* ScB12 (space group Fm-3m), (110) surface: r2SCAN+rVV10 surface formation energy 2.86 J m-2
* laihunite (Fe₃O₈Si₂), (100) face: DFT (r2SCAN) surface formation energy 0.76 J m-2